Computed values

## α-cristobalite SiO<sub>2</sub>(101) surface with 4.9 single silanol groups per nm², surface O atom (bonded to H and Si, and to Al of the adsorbate; 0.1 Å above the adsorbate-free surface's top heavy atom) beside intact adsorbed AlMe2F, adsorbate coverage of 0.61 per nm²
r²SCAN on r²SCAN+rVV10 geometries results
ground-state Bader charge of O: -1.54 e
q<sub>Bader</sub>(O) with the core hole (hole charge included): -0.93 e

## hydroxylated α-Al2O3(0001), with 15.3 bridging OH per nm², surface O atom (bonded to 2 Al, and to Ru of the adsorbate; accepting an H bond from O; 0.1 Å below the adsorbate-free surface's top heavy atom) beside the adsorbed product of the step O-H* + RuCp2 → O-Ru(C5H5)* + CpH, coverage 0.73 per nm²
r²SCAN on r²SCAN+rVV10 geometries results
remark: the product may have lower forms
ground-state Bader charge of O: -1.46 e
q<sub>Bader</sub>(O) with the core hole (hole charge included): -0.87 e

## monoclinic HfO<sub>2</sub> (P2<sub>1</sub>/c), F<sub>O</sub>-Si<sub>Hf</sub> pair, +1 charge state, on the oxygen site with 3 hafnium neighbors between 2.04 and 2.14 Å
r2SCAN meta-GGA results
O Bader charge (one atom, 3.7 Å from the defect center): -1.29 e
O Bader charge averaged over 2 atoms located 3.8 Å from the center of the defect: -1.33 e
Hf Bader charge (one atom, 3.9 Å from the defect center): 2.66 e
O Bader charge (one atom, 4.2 Å from the defect center): -1.35 e